{"formula": "Si", "case": "Li interstitial next to substitutional Au, charge +1, spin 3/2, about C3v symmetry, nucleus: Si with 3 Si at 2.35 to 2.38 Å, 1 Au at 2.47 Å and 1 Li at 2.77 Å, 2.47 Å from the atom with the most spin, mean of 3 alike", "xc": "DFT-HSE06", "remark": "the ground state is unsure", "atomic spin population (Voronoi partitioning) [electrons]": 0.271, "s-projected spin magnetization within the atom's PAW sphere [electrons]": 0.012, "l = 1 component of the spin population in the atom's PAW sphere [electrons]": 0.100, "integrated d spin density inside the atomic PAW sphere [electrons]": 0.006}
{"formula": "HfO2", "sg": "Pca21", "case": "F on O's site next to La on Hf's site, charge +1, spin 1/2, on the O site with 3 Hf at a mean 2.10 Å, about C1 symmetry, nucleus: La with 7 O at 2.29 to 2.97 Å and 1 F at 2.46 Å, part of the defect, 2.31 Å from the atom with the most spin", "xc": "PBEsol on HSE06 geometries", "remark": "a lower, rearranged state exists; the electron may be partly the host's own", "atomic spin population (Voronoi partitioning) [electrons]": 0.037}
{"formula": "InGaZnO4", "sg": "P2/m", "case": "Li dopant on a Zn site next to an Al dopant on a Zn site, Ga and Zn ordered in rows, charge +1, spin 1/2, about C1 symmetry, nucleus: Ga with 5 O at 1.87 to 2.12 Å, 1.92 Å from the atom with the most spin", "xc": "DD-PBE0 on HSE06 geometries", "atomic spin population (Voronoi partitioning) [electrons]": -0.011}
{"formula": "monoclinic ZrO2", "case": "vanadium dopant on a Zr site, charge 0, spin 1/2, about C1 symmetry, nucleus: Zr with 7 O at 2.07 to 2.28 Å, 3.31 Å from the atom with the most spin", "xc": "DFT-HSE06", "atomic spin population (Voronoi partitioning) [electrons]": 0.003, "s-projected spin magnetization within the atom's PAW sphere [electrons]": 0.001, "integrated d spin density inside the atomic PAW sphere [electrons]": 0.002}
{"formula": "rutile SnO2", "case": "Sn vacancy defect next to a Sb dopant on a Sn site, charge -2, spin 1/2, about C1 symmetry, nucleus: Sn with 6 O at 2.06 to 2.07 Å, 3.56 Å from the atom with the most spin", "xc": "DD-PBE0 on HSE06 geometries", "remark": "not fully relaxed", "atomic spin population (Voronoi partitioning) [electrons]": -0.001}
{"formula": "InP", "case": "Si dopant on a P site, charge 0, spin 1/2, about Cs symmetry, nucleus: In with 3 P at 2.54 to 2.56 Å and 1 Si at 2.65 Å, 2.65 Å from the atom with the most spin", "xc": "DD-PBE0 on HSE06 geometries", "remark": "sensitive to the k-mesh", "atomic spin population (Voronoi partitioning) [electrons]": 0.069}
{"formula": "Ge", "case": "substitutional Pt, at the measured lattice, charge +1, spin 1/2, about C3v symmetry, nucleus: Ge with 4 Ge at 2.45 Å, 8.05 Å from the atom with the most spin, mean of 3 alike", "xc": "PBEsol on HSE06 geometries", "remark": "sensitive to the k-mesh", "atomic spin population (Voronoi partitioning) [electrons]": 0.008}
{"formula": "HfZrO4", "sg": "Pc", "case": "F on O's site next to La on Hf's site, polar orthorhombic phase, Hf and Zr in alternate (001) planes, charge -1, spin 1/2, on the O site with 1 Hf and 2 Zr at a mean 2.11 Å, about C1 symmetry, nucleus: Hf with 7 O at 2.05 to 2.25 Å, 3.21 Å from the atom with the most spin", "xc": "r²SCAN on HSE06 geometries", "atomic spin population (Voronoi partitioning) [electrons]": 0.106}
{"formula": "sapphire (Al2O3)", "case": "Zr dopant on an Al site next to a Si dopant on an Al site, charge +1, spin 1/2, about C1 symmetry, nucleus: Al with 6 O at 1.84 to 1.98 Å, 3.66 Å from the atom with the most spin", "xc": "r²SCAN on HSE06 geometries", "remark": "this charge is never the stable one", "atomic spin population (Voronoi partitioning) [electrons]": 0.003}
{"formula": "4H-SiC", "case": "Ti dopant on a Si site next to a Mg dopant on a Si site, 4H polytype, charge -1, spin 1/2, on the quasi-cubic site of Si and the quasi-cubic site of Si, about C1 symmetry, nucleus: C with 3 Si at 1.85 to 1.87 Å and 1 Mg at 2.18 Å, with the most spin", "xc": "r²SCAN on HSE06 geometries", "atomic spin population (Voronoi partitioning) [electrons]": 0.514}
{"formula": "zinc-blende Si0.5Ge0.5", "case": "Hg dopant on a Si site, an ordered alloy, charge -1, spin 1/2, about Cs symmetry, nucleus: Hg with 4 Ge at 2.50 to 2.63 Å, part of the defect, 2.63 Å from the atom with the most spin", "xc": "r²SCAN on HSE06 geometries", "remark": "sensitive to the k-mesh", "atomic spin population (Voronoi partitioning) [electrons]": 0.109}
{"formula": "hexagonal La2O3", "case": "O vacancy defect next to a Si dopant on a La site, charge +2, spin 1/2, on the O site with 6 La at a mean 2.73 Å, about Cs symmetry, nucleus: Si with 4 O at 1.65 to 1.68 Å, part of the defect, 6.0 Å from the atom with the most spin", "xc": "r²SCAN on HSE06 geometries", "atomic spin population (Voronoi partitioning) [electrons]": 0.001}
{"formula": "bixbyite In2O3", "sg": "Ia-3", "case": "Sn on In's site next to Zn on In's site, charge +1, spin 1/2, on the In site with 6 O at a mean 2.19 Å and the In site with 6 O at a mean 2.19 Å, about C1 symmetry, nucleus: Zn with 4 O at 2.01 to 2.15 Å, part of the defect, 2.63 Å from the atom with the most spin", "xc": "PBEsol on HSE06 geometries", "remark": "a lower, rearranged state exists", "atomic spin population (Voronoi partitioning) [electrons]": 0.019}
{"formula": "zinc-blende GaP", "sg": "F-43m", "case": "Ti on Ga's site, charge -1, spin 1, about Td symmetry, nucleus: Ti with 4 P at 2.45 Å, part of the defect and with the most spin", "xc": "r²SCAN on HSE06 geometries", "atomic spin population (Voronoi partitioning) [electrons]": 1.521}
{"formula": "GaAs", "case": "vanadium dopant on a Ga site, charge 0, spin 1, about Td symmetry, nucleus: Ga with 4 As at 2.45 to 2.46 Å, 4.02 Å from the atom with the most spin, mean of 12 alike", "xc": "PBEsol on HSE06 geometries", "atomic spin population (Voronoi partitioning) [electrons]": 0.008}
{"formula": "α-quartz SiO2", "case": "Hf dopant on a Si site next to a Hf dopant on a Si site, charge +1, spin 1/2, about C1 symmetry, nucleus: Hf with 4 O at 1.90 to 2.08 Å, part of the defect, 2.08 Å from the atom with the most spin", "xc": "r²SCAN on HSE06 geometries", "atomic spin population (Voronoi partitioning) [electrons]": -0.006}
{"formula": "C", "sg": "Fd-3m", "case": "Tc on C's site, charge +1, spin 1, about Td symmetry, nucleus: C with 3 C at 1.51 Å and 1 Tc at 1.84 Å, 1.84 Å from the atom with the most spin, mean of 4 alike", "xc": "r²SCAN on HSE06 geometries", "atomic spin population (Voronoi partitioning) [electrons]": 0.019}
{"formula": "wurtzite AlN", "sg": "P63mc", "case": "Ga on Al's site next to Ti on Al's site, charge 0, spin 1/2, about C1 symmetry, nucleus: Al with 4 N at 1.88 to 1.90 Å, 3.0 Å from the atom with the most spin", "xc": "r²SCAN on HSE06 geometries", "atomic spin population (Voronoi partitioning) [electrons]": 0.004}